Simulation summary

| compound | space group | case | theory | remark | ε(0) | observed |
|---|---|---|---|---|---|---|
| HgZn3S4 | P3m1 | -2% biaxial strain in the (0001) plane | r2SCAN | doubtful | 11 | - |
| GaAl4N5 | Imm2 | - | PBEsol | - | 9 | - |
| GaBN2 | P-4m2 | - | PBEsol | - | 11 | - |
| YSc2InN4 | P2/m | - | PBEsol | doubtful | 53 | - |
| SrCa2N2 | P-3m1 | - | PBEsol | - | 28 | - |
| C4H10Cl2N6O4Zn | P2_1/c | at 8 GPa | r2SCAN | - | 6 | - |
| Hf3ZrO8 | Amm2 | - | PBEsol | doubtful: two programs disagree under PBEsol | 70 | - |
| YBO3 (yttrium borate) | R-3c | - | PBEsol | - | 13 | - |
| ScInAl2N4 | C2/m | - | PBEsol | - | 31 | - |
| rock-salt KBr | Fm-3m | -3% uniaxial strain along [111] | PBEsol | - | 5 | unstrained KBr (B1, Fm-3m): static permittivity 4.9 (100 Hz to 10 GHz) |
| Cs2UO2Cl4 (dicesium uranyl tetrachloride) | C2/m | +2.25% biaxial strain in the (001) plane, other dimensions held | PBEsol | - | 8 | - |
| NaSbO3 | Cmcm | - | PBEsol | doubtful | 14 | - |
| ZrSi5N8 | F-43m | - | PBEsol | - | 16 | - |
| icosahedral boron arsenide (B6As) | - | +0.75% shear strain between [0001] and [11-20] | PBEsol | - | 8 | - |
| KCNTe | Pbcm | - | PBEsol | - | 8 | - |
| AlZn2SbO6 | R3 | - | PBEsol | - | 16 | - |